Calculations on Y2IrPd3 in R-3m with PBEsol yield a volume per atom of 17.9 Å^3/atom.